Simulation summary

Within HSE06, C_i near the SiO₂/4H-SiC(1-100) interface (interface 2, 1.0 Å inside the a-SiO₂, the +2 charge state binding to 1 C and 3 Si, the -2 state to 1 C and 2 Si) (remark: one site in one model; includes a wider rearrangement of the stack; the defect moves or rebonds away from this site; not converged with the cell's size; its depth differs with its charge; this method missed its lab check) is found to have a transition level above valence band of 4H-SiC (+2/0) of 0.21 eV, a transition level below conduction band of 4H-SiC (+2/0) of 2.93 eV, a transition level above valence band of amorphous SiO2 (+2/0) of 2.68 eV and a transition level below conduction band of amorphous SiO2 (+2/0) of 4.79 eV.